crystal, system, functional, remark, out-of-plane polar displacement of cations relative to anions in cation layer 2 [angstrom], out-of-plane polar displacement of cations relative to anions in cation layer 3 [angstrom], out-of-plane polar displacement of cations relative to anions in cation layer 4 [angstrom], out-of-plane polar displacement of cations relative to anions in cation layer 5 [angstrom], out-of-plane polar displacement of cations relative to anions in cation layer 6 [angstrom], out-of-plane polar displacement of cations relative to anions in cation layer 7 [angstrom]
a shorted capacitor of polar (Pca21) Hf0.5Zr0.5O2 (001) between W(110) electrodes, "8 cation planes thick, ordered alloy, bcc W strained to fit the film, abrupt single-domain model, polarization counted from cubic fluorite, with 1/2 O removed for each outermost cation at its top interface, polarized toward the top interface, planes counted from the interface that the polarization points away from", r²SCAN+rVV10, not checked against measurements, 0.26, 0.27, 0.27, 0.28, 0.28, 0.28
shorted metal-ferroelectric-metal structure of Pca2_1 Hf0.5Zr0.5O2(001) with Cu(111) as top and bottom electrodes, "8 cation planes thick, ordered alloy, fcc Cu strained to fit the film, abrupt single-domain model, polarization counted from cubic fluorite, planes counted from the interface that the polarization points away from", r²SCAN+rVV10, not checked against measurements, 0.31, 0.32, 0.33, 0.33, 0.34, 0.37
"short-circuited CoSi2/o-Hf0.5Zr0.5O2/CoSi2 heterostructure (polar Pca2_1 phase, Si-terminated electrodes, all layers (001)-oriented)", "12 cation planes thick, ordered alloy, fluorite-type CoSi2 strained to fit the film, abrupt single-domain model, polarization counted from cubic fluorite, planes counted from the interface that the polarization points away from", r²SCAN+rVV10, not checked against measurements; the electrode is strained by up to 5.1%, 0.29, 0.29, 0.29, 0.29, 0.29, 0.29
a shorted capacitor of polar (Pca21) Hf0.5Zr0.5O2 (001) between Mo(110) electrodes, "10 cation planes thick, ordered alloy, bcc Mo strained to fit the film, abrupt single-domain model, polarization counted from cubic fluorite, planes counted from the interface that the polarization points away from", r²SCAN+rVV10, not checked against measurements, 0.27, 0.28, 0.28, 0.29, 0.29, 0.29
polar Pca2_1 Hf0.5Zr0.5O2(001) slab between the Ti faces of two TiN(111) electrodes shorted together, "8 cation planes thick, ordered alloy, rock-salt TiN strained to fit the film, abrupt single-domain model, polarization counted from cubic fluorite, with 1/6 O removed for each outermost cation at its top interface, polarized toward the top interface, planes counted from the interface that the polarization points away from", r²SCAN+rVV10, not checked against measurements, 0.25, 0.26, 0.26, 0.26, 0.25, 0.24
"short-circuited MoSi2/o-Hf0.5Zr0.5O2/MoSi2 heterostructure (polar Pca2_1 phase, Si-terminated electrodes, all layers (001)-oriented)", "8 cation planes thick, ordered alloy, tetragonal MoSi2 strained to fit the film, abrupt single-domain model, polarization counted from cubic fluorite, polarized from bottom to top, with one O vacancy in the outermost layer at the top interface, one per 53 Å², neutral cell, planes counted from the interface that the polarization points away from", r²SCAN+rVV10, not checked against measurements, 0.29, 0.30, 0.30, 0.31, 0.31, 0.32